r²SCAN+rVV10 predicts that CrVI6 in P-31m has a formation energy of -0.64 eV per atom.
r²SCAN+rVV10 predicts that Ti₂CuYS₆ in R3̄ has a volume of 19.6 Å³ per atom.
r²SCAN+rVV10 predicts that CdTlI₂Cl in Pmc2₁ has a calculated band gap of 1.67 eV.
r²SCAN+rVV10 gives AlAgSiO₄ in R3̄m a volume of 13.5 Å³ per atom.
r2SCAN meta-GGA gives Y₂GdAs₂ in R3̄m a density of 5.71 g/cm³, an energy above competing phases of 94 meV/atom, a cohesive energy of 4.96 eV/atom and a states at Fermi level of 0.50 per eV per atom.
r²SCAN+U predicts that VMnNiO₅ in C2/c has a calculated band gap of 1.01 eV.
HSE06 hybrid DFT gives InLaBr₄ in Pmc2₁ a calculated least direct gap of 3.24 eV.
r2SCAN meta-GGA predicts that chalcopyrite BeCN₂ has a density of 3.34 g/cm³, an energy above competing phases of 130 meV/atom and a cohesive energy of 5.71 eV/atom.
r²SCAN+rVV10 gives Mn₆Mg₂CaP₆ in R3̄ a magnetic moment of 0.00 μB per atom.
r2SCAN meta-GGA gives RuCoP in Pnma a calculated band gap of 0.00 eV.
r²SCAN+rVV10 predicts that CsAg3TiS4 in P-43m has a magnetic moment of 0.00 μB per atom.
r2SCAN meta-GGA predicts that BiTlNa₂ in Fm3̄m has a volume of 27.9 Å³ per atom.
r²SCAN+rVV10 predicts that cubic perovskite NH₄MnCl₃ in P4̄3m has a formation energy of -1.03 eV per atom.
GGA-PBEsol gives CsCl-type HgLa in Pm3̄m a density of 9.97 g/cm³ and a states at Fermi level of 1.25 per eV per atom.
r²SCANh predicts that Hf7Sn3O20 in Pc has a calculated band gap of 4.62 eV.
HSE06 hybrid DFT predicts that AgBiS2 in R-3m has a calculated band gap of 1.14 eV. Experiment gives AgBiS2 (cubic distorted rocksalt, Fm-3m) an optical gap of 0.9 eV (bulk).
r2SCAN meta-GGA predicts that TcIrFe₂O₈ in P2 has a density of 7.07 g/cm³, an energy above competing phases of 40 meV/atom, a cohesive energy of 5.19 eV/atom and a states at Fermi level of 0.17 per eV per atom.
r²SCAN+U gives W₂CoZnO₈ in P2 a magnetic moment of 0.00 μB per atom.
r²SCAN+rVV10 gives In₃KS₄ in Cm a volume of 27.8 Å³ per atom.
r²SCAN+U+rVV10 predicts that VCrTeBr₃ in Pmm2 has a volume of 26.5 Å³ per atom.
r2SCAN meta-GGA predicts that CuGdOSe in P4/nmm has a bulk modulus of 89 GPa.
r²SCAN linear response gives FeRbTe₂ in F222 a magnon speed by linear response of 73.2 km/s.
r2SCAN meta-GGA predicts that OsW₃ScB₅ in Cmcm (spin-paired calculation) has a shear modulus of 183 GPa and a Young's modulus of 460 GPa.
r²SCAN+D4 predicts that BOF (boron fluoride oxide) in Pca2₁ has an exfoliation energy of 10.2 meV/Å².
diffusion Monte Carlo on cohesion (with LDA's fixed nodes) predicts that ordered Sr₀.₇₅Ca₀.₂₅O in Pm3̄m has a cohesive energy by diffusion Monte Carlo of 5.20 eV per atom.
HSE06 hybrid DFT predicts that GaCoLiH₅ in P2₁/m has a calculated least direct gap of 1.64 eV.
GGA-PBE predicts that Ru2Cu in P-3m1 has a bulk modulus of 229 GPa.
GGA-PBE predicts that ZnNaKTe₂ in C2/m has a formation energy of -0.80 eV per atom.
r2SCAN meta-GGA gives Bi₄MgLa₂ in P4̄m2 a formation energy of -0.80 eV per atom.
r²SCAN+rVV10 gives Tc₂BaAs₂ in I4/mmm a formation energy of -0.63 eV per atom.
GGA-PBE predicts that RuMg₂Y₂ in I4/mmm has a formation energy of -0.23 eV per atom.
GGA-PBE predicts that CrCo₂Si in I4/mmm has a volume of 11.0 Å³ per atom.